{"compound": "tetragonal Cd4SSe2Te", "space_group": "No. 123", "method": "MACE-MPA-0 (machine-learned potential)", "bulk modulus K [GPa]": 47}
{"compound": "orthorhombic Al4ZrTiO10", "space_group": "No. 38", "method": "rigid-ion Morse (force field)", "bulk modulus K [GPa]": 201}
{"compound": "tetragonal Ti2VSn", "space_group": "No. 131", "method": "DFT-PBEsol", "bulk modulus K [GPa]": 129}
{"compound": "Cd3ZnTe2Se2", "space_group": "Pm", "system": "P1 order with 58% unlike pairs", "method": "Stillinger-Weber (force field)", "bulk modulus K [GPa]": 52}
{"compound": "orthorhombic Rh5Al3", "space_group": "No. 65", "method": "DFT-PBEsol", "bulk modulus K [GPa]": 223}
{"compound": "tetragonal Hf2Cu2PbSiAs2", "space_group": "No. 115", "method": "DFT-PBEsol", "bulk modulus K [GPa]": 126}
{"compound": "orthorhombic Ta5Rh", "space_group": "No. 65", "method": "PET-OMAD-S (machine-learned potential)", "bulk modulus K [GPa]": 203}
{"compound": "TaTiAlMo5", "space_group": "I4mm", "method": "PET-OMat-S (machine-learned potential)", "bulk modulus K [GPa]": 193}